DFT results

* tetragonal Al5PtCo4 (#123), +1.12% shear strain between [110] and [001]: HSE calculated band gap 0.00 eV